Calculated properties

- ScFe2C2 in Fddd: r2SCAN meta-GGA mean ε2 over 800–2500 nm (interband only, no Drude term) 28
- Rh2PtGe4 in C2/m: r2SCAN meta-GGA mean ε2 over 800–2500 nm (interband only, no Drude term) 25
- Y3Rh9Zn3Si2 in P-62m: r2SCAN meta-GGA mean ε2 over 800–2500 nm (interband only, no Drude term) 42
- MgAg2ZnIn in P3m1: r2SCAN meta-GGA mean ε2 over 800–2500 nm (interband only, no Drude term) 12
- MgRuB in Cmcm: r2SCAN meta-GGA mean ε2 over 800–2500 nm (interband only, no Drude term) 9.0
- La2IrGe3 in P6/mmm: r2SCAN meta-GGA mean ε2 over 800–2500 nm (interband only, no Drude term) 25
- ordered LaBiTe0.5Se0.5 in P4mm: r2SCAN+rVV10 mean ε2 over 800–2500 nm (interband only, no Drude term) 7.0
- YPtSi3 in I4mm: r2SCAN meta-GGA mean ε2 over 800–2500 nm (interband only, no Drude term) 29